Simulation summary

With r²SCAN+rVV10, we obtain for the (01-15) surface of MgHgTe2 in R3m (remark: may be polar) a surface energy σ of 0.44 J m⁻².
Calculations on the (10-14) facet of samarium thorium nitride SmThN2 in R-3m with r²SCAN yield a surface energy σ of 1.11 J m⁻².